Within PBEsol, interstitial Fe in Hf5Zr2N2 (space group C2/m) is found to have a binding energy for single-Fe insertion of -0.80 eV, a lattice volume expansion due to a single iron interstitial of 15.2 Å³ and a ΔM_tot of the cell on adding one Fe atom of 0.00 μ_B.

Within LDA, iron at an interstitial site (Fe_i) in Al1 C3 Ti4 (space group P6_3/mmc, no. 194) is found to have a binding energy for single-Fe insertion of -1.29 eV, a lattice volume expansion due to a single iron interstitial of 3.5 Å³ and a ΔM_tot of the cell on adding one Fe atom of 0.00 μ_B.

Iron at an interstitial site (Fe_i) in B20 NiSi was studied in r2SCAN (remark: for that concentration alone, with the framework broken), where its binding energy for single-Fe insertion equals -1.67 eV.

Within r2SCAN, an iron self-interstitial (Fe_i) in Fe5 Ga1 (space group Cmmm, no. 65) is found to have a binding energy for single-Fe insertion of -4.17 eV, a lattice volume expansion due to a single iron interstitial of 20.6 Å³ and a ΔM_tot of the cell on adding one Fe atom of 2.58 μ_B.

Within r2SCAN, iron at an interstitial site (Fe_i) in Hf2 N3 Ti1 (space group I4/mmm, no. 139) is found to have a binding energy for single-Fe insertion of -4.84 eV, a lattice volume expansion due to a single iron interstitial of 13.1 Å³ and a ΔM_tot of the cell on adding one Fe atom of 0.33 μ_B.

Within r²SCAN+rVV10, iron at an interstitial site (Fe_i) in Na1 Pr1 Se2 (space group R-3m, no. 166) (remark: may include the filling of a band) is found to have a binding energy for single-Fe insertion of -2.77 eV.

Iron at an interstitial site (Fe_i) in L12 ScAl3 (space group Pm-3m, no. 221) was studied in r2SCAN, where its binding energy for single-Fe insertion equals -0.56 eV, its lattice volume expansion due to a single iron interstitial equals 14.4 Å³ and its ΔM_tot of the cell on adding one Fe atom equals 1.51 μ_B.

Within r2SCAN, iron at an interstitial site (Fe_i) in AlB2-type ZrB2 (space group P6/mmm, no. 191) is found to have a binding energy for single-Fe insertion of -7.90 eV, a lattice volume expansion due to a single iron interstitial of 19.0 Å³ and a ΔM_tot of the cell on adding one Fe atom of 0.00 μ_B.

Iron at an interstitial site (Fe_i) in Cu4 Ge6 Zr3 (space group I4/mmm, no. 139) was studied in revTPSS, where its binding energy for single-Fe insertion equals 0.13 eV, its lattice volume expansion due to a single iron interstitial equals 9.2 Å³ and its ΔM_tot of the cell on adding one Fe atom equals 0.00 μ_B.

Within r2SCAN, iron at an interstitial site (Fe_i) in B2 Ni5 (space group C2/c, no. 15) (remark: with the framework broken) is found to have a binding energy for single-Fe insertion of -2.57 eV.

Within r2SCAN, iron at an interstitial site (Fe_i) in O3 Ru1 (space group P6_322, no. 182) is found to have a binding energy for single-Fe insertion of 5.26 eV, a lattice volume expansion due to a single iron interstitial of 8.2 Å³ and a ΔM_tot of the cell on adding one Fe atom of 3.65 μ_B.

Within r2SCAN, iron at an interstitial site (Fe_i) in delta′-NbN is found to have a binding energy for single-Fe insertion of -7.35 eV, a lattice volume expansion due to a single iron interstitial of 16.4 Å³ and a ΔM_tot of the cell on adding one Fe atom of 0.00 μ_B.

Iron at an interstitial site (Fe_i) in N2 Pt1 (space group Pa-3, no. 205) was studied in r2SCAN, where its binding energy for single-Fe insertion equals -9.06 eV, its lattice volume expansion due to a single iron interstitial equals 20.8 Å³ and its ΔM_tot of the cell on adding one Fe atom equals 2.01 μ_B.

Within r2SCAN, iron at an interstitial site (Fe_i) in Ba3 Ca1 O9 Ru2 (space group P6_3/mmc, no. 194) is found to have a binding energy for single-Fe insertion of -1.54 eV, a lattice volume expansion due to a single iron interstitial of 20.6 Å³ and a ΔM_tot of the cell on adding one Fe atom of 4 μ_B.

Iron at an interstitial site (Fe_i) in N3 Ti4 (space group R-3m, no. 166) was studied in OFR2, where its binding energy for single-Fe insertion equals -2.48 eV, its lattice volume expansion due to a single iron interstitial equals 12.3 Å³ and its ΔM_tot of the cell on adding one Fe atom equals 0.00 μ_B.

Within r2SCAN, iron at an interstitial site (Fe_i) in Ti3P-type Nb3Si is found to have a binding energy for single-Fe insertion of -2.38 eV, a lattice volume expansion due to a single iron interstitial of 12.1 Å³ and a ΔM_tot of the cell on adding one Fe atom of 0.94 μ_B.

Iron at an interstitial site (Fe_i) in Al3 C1 Ta5 (space group P6_3/mcm, no. 193) was studied in LDA, where its binding energy for single-Fe insertion equals -2.50 eV, its lattice volume expansion due to a single iron interstitial equals 13.4 Å³ and its ΔM_tot of the cell on adding one Fe atom equals 0.00 μ_B.